{"formula": "Au2Th", "sg": "#191", "xc": "DFT (r2SCAN)", "N_6d(EF) of Th in states/(eV·Th atom)": 0.83, "N_5f(EF) of Th in states/(eV·Th atom)": 0.28, "N_5d(EF) of Au in states/(eV·Au atom)": 0.053}